Computed values

r2SCAN meta-GGA gives Au₂Ca₃Pt₇ (No. 166) a states at the Fermi level of 0.62 per eV per atom.
r2SCAN meta-GGA gives RuSbY (No. 62) a states at the Fermi level of 0.37 per eV per atom.
r2SCAN meta-GGA gives Fe₂Mn₄P₃ (No. 38) a states at the Fermi level of 0.43 per eV per atom.
r2SCAN meta-GGA gives Ti2NbIr (Fm-3m) a states at the Fermi level of 1.07 per eV per atom.
r2SCAN meta-GGA gives Al₃LaMg (No. 119) a states at the Fermi level of 0.38 per eV per atom.
r2SCAN meta-GGA predicts that LaFeZr2N4 (Cmcm) has a states at the Fermi level of 0.41 per eV per atom.
r2SCAN meta-GGA predicts that Au₂PdSn (No. 123) has a states at the Fermi level of 0.42 per eV per atom.
r2SCAN meta-GGA predicts that Al₄Cu₉Sr (No. 140) has a states at the Fermi level of 0.41 per eV per atom.
r2SCAN meta-GGA predicts that Cr₃NNi (No. 11) has a states at the Fermi level of 0.56 per eV per atom.
r2SCAN meta-GGA gives La2WN3 (Immm) a states at the Fermi level of 0.38 per eV per atom.
r2SCAN meta-GGA predicts that AgRhSn₄ (No. 140) has a states at the Fermi level of 0.31 per eV per atom.
r2SCAN meta-GGA gives GaRh₃ (No. 44) a states at the Fermi level of 0.97 per eV per atom.
r2SCAN meta-GGA gives BiC₂MgZr₄ (No. 187) a states at the Fermi level of 0.52 per eV per atom.
r2SCAN meta-GGA gives Cu7Ag (C2/m) a states at the Fermi level of 0.29 per eV per atom.
r2SCAN+rVV10 gives Bi3InTe4 (Pm) a states at the Fermi level of 0.15 per eV per atom.
r2SCAN meta-GGA predicts that Al₃BaIr (No. 74) has a states at the Fermi level of 0.23 per eV per atom.